TiSiO4 (Cmmm, No. 65), (010) face, film thickness 9.5 Å; DFT-PBE; VBM depth below vacuum: 7.35 eV
R-Nb2O5 (C2/m), (100) surface, 12.9 Å film; RPBE; VBM depth below vacuum: 5.40 eV; vs experiment: Nb2O5 (phase not stated): ionisation energy = 7.79 eV